Computed values

InB3N4 [Cm] by GFN1-xTB (tight binding) (remark: doubtful: it relaxed to a cell whose proportions differ from the given one's by over 8%) => mean atomic volume 12.1 Å³/atom
trigonal ZrPt2S2Se4 [P-3m1] by r2SCAN+D3(BJ) => mean atomic volume 21.9 Å³/atom